r2SCAN+rVV10 gives one Ga atom on free-standing pristine graphene (where it lands) (remark: the spin state depends on the k-mesh) a Hirshfeld moment of Ga of 0.00 μB and a net spin moment of 0 μB.